CsErCdTe3 (Cmcm) by r2SCAN and r2SCAN+rVV10 -> static dielectric constant 11.7
orthorhombic Sr5Rh14B10 (Fmmm) by GGA-PBEsol -> highest phonon energy 85 meV